Formula & Symmetry & System & Functional & Remark & Result \\
\hline
yttrium molybdenum oxide (Y₅Mo₂O₁₂) & C2/m & -1.5% axial strain in the [100] direction & PBEsol+DMFT & - & theoretical band gap 0.00 eV \\
1T-ZrTe₂ & P3̄m1 & - & rev-vdW-DF2 & - & elastic constant C13 13.21 GPa; elastic constant C33 47.66 GPa; elastic constant C44 18.92 GPa; Poisson's ratio from the Hill-averaged bulk and shear moduli 0.202 \\
α-oxygen (O) & - & under 4.5 GPa & vdW-DF-cx & - & magnetic moment per atom 1.00 μ_B/atom \\
LuAu2 & P6/mmm & +3.6% uniaxial strain along [0001], other dimensions held & vdW-DF-cx & - & theoretical band gap 0.00 eV \\
C₆H₄BClF₃NO₂ & C2/c & - & LDA & doubtful: it includes the strain energy of another functional's geometry & enthalpy of formation -0.90 eV/atom \\
C₂H₁₈CdN₂O₁₂S₂ & P1̄ & under biaxial strain of +0.8% in the (001) plane & rVV10 & - & conduction-band effective mass 0.81 m_e \\
C2 Ge3 Si3 & Pmm2 & -2.4% axial strain in the [001] direction & r2SCAN & - & strong-absorption onset (α = 10 μm⁻¹) 2.276 eV; R at 589 nm 34.52 %; index of refraction at 589 nm 3.810; extinction coefficient at 589 nm 0.373; index of refraction at 193 nm 1.511; extinction coefficient at 193 nm 3.084 \\
yttrium copper oxide (YCu₂O₄) & I4₁/a & under biaxial strain of +1.5% in the (001) plane & r2SCAN & - & cell parameter a 5.722 Å; lattice constant c 9.487 Å; ρ 5.986 g/cc; ⟨dNN⟩ 1.959 Å; distance from copper to the closest atom in its first coordination shell 1.889 Å; longest Cu bond length in the first coordination shell 1.897 Å \\